Si(100)-(2×1), with one H on each dimer atom, after adsorbing 2.5 HF per nm² (1.18 nm² cell) was studied in r2SCAN+rVV10 (remark: a rebuilt layer, which a real surface needn't reach; this method missed its lab check on level shifts), where its vacuum-referenced valence-band maximum (VBM) of the slab equals -5.56 eV and its lowest empty electronic level of the slab, measured from vacuum equals -3.98 eV. The etch step (*N)2(*NH)TiF + HF(g) → (*N)2TiF2···*NH2 (HF adding across the Ti-N back bond (to *NH); Ti in place of the reacting Si atom) on β-phase Si3N4 (0001) surface functionalized with NH2 at 6.0 groups/nm² and NH at 6.0 groups/nm² (supercell cross-section 1.50 nm²) was studied in r2SCAN+rVV10, where its highest occupied level of the slab relative to the vacuum level before reaction equals -4.51 eV, its vacuum-referenced lowest unoccupied eigenvalue of the slab prior to the step equals -1.59 eV and its dipole change Δμ per cell along the outward surface normal (TS minus starting surface) equals -0.14 e Å. Within r2SCAN+rVV10, the etch step (*O)3Si(OH) + HF(g) + HF(g) → (*O)3SiF + HF(g) + H2O(g) (HF replacing OH, with a second HF as the proton's relay) on amorphous SiO2 with 1.4 free OH per nm² (at the Si that starts bonded to O at 1.62, O at 1.64, O at 1.64 and O at 1.66 Å, whose 1.62 Å bond breaks, 1.45 nm² cell) (remark: one patch of a glass that a learned potential made; one site of one small amorphous model; other bonds change too; the surface is metastable, as it has a lower form) is found to have a slab HOMO energy vs. vacuum after reaction, with any gas-phase product removed of -8.04 eV, a lowest unoccupied eigenvalue of the reacted slab, referenced to the vacuum level, with no gas-phase products present of -2.21 eV and a post-reaction outward dipole of the simulation cell minus that of the pre-reaction surface (any gas-phase product excluded) of -0.01 e Å. A full inhibitor layer of aniline (bound by aniline + OH* → C6H6N* + H2O) on a-TiO2 slab with 4.1 surface OH per nm² (1.46 nm² surface unit cell, packing density 2.7 molecules/nm²) was studied in r2SCAN+rVV10 (remark: one patch of a glass that a learned potential made; the full layer is unfavourable at 200 °C and 100 Pa), where its slab E_HOMO (vacuum level = 0) equals -5.13 eV and its energy of the slab's lowest empty electronic level with the vacuum level at zero equals -3.99 eV. aminated monoclinic HfO2(001), with 3.8 bridging NH2 and 3.8 bridging OH per nm² (1.06 nm² cell) was studied in HSE06-D3(BJ)//r2SCAN+rVV10 (remark: the slab has a lower form), where its slab E_HOMO (vacuum level = 0) equals -6.70 eV and its energy of the slab's lowest empty electronic level with the vacuum level at zero equals -1.33 eV. The etch step (*Ge)2(*SiH)GeH + OH(g) → (*Ge)2(*SiH)Ge• + H2O(g) (OH• taking H) on (100)-oriented Si0.5Ge0.5 with a 2×1 surface whose dimer atoms each carry one H (supercell cross-section 1.22 nm²) was studied in r2SCAN+rVV10 (remark: its k-points omit Γ, so the gap may be too wide; one random arrangement of the alloy), where its highest occupied level of the slab relative to the vacuum level before reaction equals -5.06 eV and its vacuum-referenced lowest unoccupied eigenvalue of the slab prior to the step equals -3.38 eV. The etch step (*Ge)GeF3 + H2O(g) → *GeH + GeF3(OH)(g) (H2O breaking the last Ge-Ge back bond; once the site has reacted with 2 HF) on Ge(100)-(2×1), with one H on each dimer atom (1.28 nm² cell) was studied in r2SCAN+rVV10 (remark: its k-points omit Γ, so the gap may be too wide; may include the relief of strain in an etched pit), where its slab HOMO energy vs. vacuum after reaction, with any gas-phase product removed equals -4.94 eV and its lowest unoccupied eigenvalue of the reacted slab, referenced to the vacuum level, with no gas-phase products present equals -3.44 eV. Within r2SCAN+rVV10, the reaction SiH3* + H* → SiH2* + H2(g) (elimination from an adsorbed fragment; the group's H leaves with the other site's H, and its Si atom bonds to that site) at two neighbouring top atoms (Si-SiH3 and Si-H) on otherwise H-covered 4H-SiC(0001) (0.98 nm² cell) (remark: its k-points omit Γ, so the gap may be too wide) is found to have a highest occupied level of the slab relative to the vacuum level before the reaction of -6.15 eV, a lowest unoccupied eigenvalue of the slab prior to the step (E_vac = 0) of -3.02 eV and an energy of the slab's highest occupied state with respect to vacuum after reaction and desorption of any gaseous byproduct of -6.07 eV.